Computed values

Task: estimate the r2SCAN result for triclinic RhY11F36 in No. 1.
Answer: mass per unit volume 5.30 g/cm3, formation energy with respect to competing phases 73 meV per atom and cohesive energy 5.91 eV per atom

Task: estimate the RPBE result for a (2 2 1)-oriented orthorhombic Ag5Pd3 surface in No. 65.
Answer: adsorption energy of intact O2 (RPBE) -0.31 eV